Crystal  Space group  Functional  Result
hexagonal titanium diboride  -  r2SCAN  interband ε2 (0.5 eV) 46; interband ε2 (0.75 eV) 45; interband ε2 (1 eV) 39; interband ε2 (1.25 eV) 34; interband ε2 (1.5 eV) 30; interband ε2 (2 eV) 23
Mg4Rh3  I4/mmm, tetragonal  r2SCAN  interband ε2 (3 eV) 9.4; interband ε2 (5 eV) 5.6